[r2SCAN+rVV10] isolated Mg adatom on O-covered W(110) (0.5 ML O in threefold hollows, 2×1 structure), including any reaction with the surface (remark: this method missed its lab check; it reacts with the surface, and a lower structure may well be missing): adsorption energy relative to the isolated gas-phase atom (positive = exothermic) = 2.05 eV
[rev-vdW-DF2] Bi_1 on clean GaAs(110), unreacted with the surface (remark: the same calculation in r2SCAN+rVV10 missed its lab check): adsorption energy relative to the isolated gas-phase atom (positive = exothermic) = 2.05 eV